Calculated properties

otherwise H-saturated Si(001)(2×1) containing rebonded SB steps, reaction GeH3Cl(g) → GeH3* + Cl* (dissociative adsorption) at two neighbouring rebonded atoms at a step's foot (bare Si and bare Si), surface supercell of 4.73 nm²
functional: transition-state theory on r2SCAN+rVV10
remark: this method missed its lab check on barriers; a lower path may exist
log10 of the reaction rate per free site in s⁻¹ from the gas at 1 Torr and 400 °C: 3.6
log10 of the reaction rate per free site in s⁻¹ from the gas at 1 Torr and 600 °C: 3.3
log10 of the reaction rate per free site in s⁻¹ from the gas at 1 Torr and 800 °C: 3.2
log10 of the reaction rate per free site in s⁻¹ from the gas at 1 Torr and 1000 °C: 3.1
log10[k(400 °C)/s⁻¹], starting from the adsorbed state: 11.5
log10[k(600 °C)/s⁻¹], starting from the adsorbed state: 11.7

α-cristobalite SiO2(101) with 2.4 OSi(CH3)3 nm⁻² and 2.4 OH nm⁻², reaction O-H* + InMe3 → O-InMe2* + CH4 (first ligand exchange), simulation cell of area 1.63 nm²
functional: transition-state theory on HSE06-D3(BJ)//r2SCAN+rVV10 with a CCSD(T) cluster correction
remark: r2SCAN+rVV10 missed its lab check on barriers
log10 of the reaction rate per free site (s⁻¹) from the gas phase at 1 Torr and 100 °C: -3.1
log10 of the reaction rate per free site (s⁻¹) from the gas phase at 1 Torr and 200 °C: -2.6
log10 of the reaction rate per free site (s⁻¹) from the gas phase at 1 Torr and 300 °C: -2.3
log10 of the reaction rate per free site (s⁻¹) from the gas phase at 1 Torr and 400 °C: -2.0
base-10 log of the elementary-step rate constant, in s⁻¹, from the adsorbed initial state at 100 °C: 1.5
base-10 log of the elementary-step rate constant, in s⁻¹, from the adsorbed initial state at 200 °C: 3.8

clean adatom-covered Ge(111)-(2×2) surface, reaction SiH3CH3(g) → SiH3* + CH3* (dissociative adsorption; SiH3 goes to the Ge rest atom and CH3 to the Ge adatom) at an adatom and the nearest rest atom (bare Ge and bare Ge), surface supercell of 1.66 nm²
functional: transition-state theory on rev-vdW-DF2//r2SCAN+rVV10
remark: r2SCAN+rVV10 missed its lab check on barriers
log10 of the reaction rate per free site in s⁻¹ from the gas at 1 Torr and 300 °C: -11.2
log10 of the reaction rate per free site in s⁻¹ from the gas at 1 Torr and 400 °C: -9.3
log10 of the reaction rate per free site in s⁻¹ from the gas at 1 Torr and 500 °C: -7.9
log10[k(300 °C)/s⁻¹], starting from the adsorbed state: -3.8
log10[k(400 °C)/s⁻¹], starting from the adsorbed state: -1.6
log10[k(500 °C)/s⁻¹], starting from the adsorbed state: 0.0